Relaxed structures from a DFT study of these cases:
- bulk polar (Pca21) Hf0.5Zr0.5O2; ordered alloy, stress-free
- bulk hcp Ru; stress-free
- a shorted capacitor of polar (Pca21) Hf0.5Zr0.5O2 (111) between Ru(0001) electrodes; 6 cation planes thick, ordered alloy, hcp Ru strained to fit the film, abrupt single-domain model

They can include metastable forms, forms that only their symmetry keeps from distorting, and reference structures, such as a clean host or a free molecule. Many lattices were held, and may come from another functional. Learned potentials proposed many of the starting structures, and made any amorphous part.

A periodic stack of film and electrode (12 Hf, 49 O, 42 Ru and 12 Zr atoms), relaxed in r2SCAN+rVV10 with its third lattice vector free:
115
Lattice="-3.4862 6.227 0 -7.2698 0 0 1.5834 1.7306 31.0025" pbc="T T T"
Hf -8.952 3.271 0.12
O -3.515 2.044 0.44
O -6.939 2.992 0.916
O -9.04 5.428 0.88
O -0.651 0.45 1.66
O -4.587 3.818 1.869
O -6.812 6.272 2.02
O -1.862 3.25 2.217
O -5.476 1.222 2.713
Hf -3.557 2.091 2.708
Zr -7.286 2.145 2.849
Zr -8.673 5.328 2.955
Hf -5.169 5.396 3.04
O -6.935 4.16 3.451
O -1.768 1.256 3.76
O -3.225 5.165 3.829
O -4.115 2.595 4.578
O -8.065 5.907 4.901
O -6.833 2.165 5.014
O -5.35 5.378 5.168
O -1.695 3.352 5.609
Hf -7.017 4.194 5.686
Zr -3.51 4.264 5.796
Zr -1.408 1.219 5.876
Hf -5.167 1.304 5.984
O -3.154 6.28 6.395
O -5.237 3.378 6.712
O -3.22 1.091 6.776
O -7.597 4.7 7.544
O -0.8 1.802 7.841
O -3.045 4.278 7.947
O -5.354 1.274 8.107
O -5.175 5.476 8.515
Hf -3.244 6.312 8.62
Zr -6.988 6.386 8.731
Zr -4.895 3.341 8.839
Hf -1.39 3.418 8.93
O -3.153 2.177 9.354
O -8.739 5.497 9.639
O -6.716 3.234 9.737
O -3.819 6.813 10.511
O -4.246 3.982 10.754
O -6.498 6.358 10.842
O -1.569 3.383 11.07
O -5.195 1.417 11.327
Hf -3.263 2.175 11.568
Zr -7.004 2.279 11.673
Zr -8.396 5.48 11.722
Hf -4.832 5.54 11.909
O -6.598 4.295 12.338
O -1.502 1.404 12.632
O -2.874 5.398 12.764
O -3.937 2.904 13.337
O -7.564 6.364 13.374
O -6.551 2.173 13.801
O -4.969 5.597 14.123
O -1.314 3.597 14.384
Hf -6.691 4.407 14.455
Zr -1.033 1.411 14.697
Zr -3.237 4.279 14.703
Hf -4.803 1.351 14.792
O -2.942 1.957 15.502
O -5.133 3.459 15.513
O -2.792 6.523 15.494
O -7.471 5.744 15.711
Ru -3.179 1.811 17.592
Ru -0.685 2.679 17.643
Ru -5.287 3.56 17.578
Ru -7.393 5.352 17.644
Ru -9.511 7.042 17.583
Ru -2.685 4.438 17.681
Ru -4.717 6.234 17.665
Ru -4.835 2.057 19.599
Ru -6.283 6.508 19.647
Ru -0.194 1.184 19.659
Ru -2.212 2.96 19.674
Ru -6.865 3.836 19.654
Ru -4.247 4.72 19.681
Ru -1.644 5.623 19.676
Ru -3.3 1.764 21.752
Ru -0.657 2.666 21.769
Ru -5.319 3.539 21.752
Ru -2.697 4.447 21.776
Ru -7.352 5.334 21.758
Ru -4.741 6.222 21.768
Ru -9.381 7.119 21.755
Ru -4.845 2.048 23.904
Ru -2.21 2.945 23.888
Ru -6.884 3.839 23.901
Ru -4.264 4.721 23.888
Ru -1.633 5.628 23.913
Ru -6.299 6.497 23.902
Ru -3.658 7.4 23.914
Ru -3.269 1.776 25.979
Ru -0.676 2.645 26.029
Ru -5.332 3.551 25.982
Ru -2.705 4.438 25.974
Ru -7.378 5.311 26.03
Ru -4.714 6.209 26.002
Ru -2.121 7.11 26.061
Ru -4.736 2.151 28.023
Ru -2.208 2.927 28.001
Ru -6.867 3.773 28.043
Ru -4.224 4.726 27.971
Ru -6.265 6.474 27.98
Ru -1.686 5.606 28.09
Ru -3.74 7.361 28.125
O -6.236 6.225 29.94
O -4.062 2.837 30.135
O 0.506 3.398 30.084
O -1.707 5.96 30.192
O -3.884 7.114 30.481
Hf 1.534 1.734 30.822
Zr -2.278 1.749 30.904
Zr -3.611 4.955 30.869
